Calculated properties

r2SCAN+rVV10 run on one CO molecule on free-standing monolayer h-BN with a ten-atom hole (two fused rings) whose 8 rim atoms each carry one H, at the permeation transition state, relaxed defect with two inequivalent sides, one labeled upper finished: harmonic wavenumber of the guest with the sheet held still (highest mode) = 2173 cm-1, harmonic wavenumber of the guest with the sheet held still (2nd highest mode) = 149 cm-1, harmonic wavenumber of the guest with the sheet held still (3rd highest mode) = 121 cm-1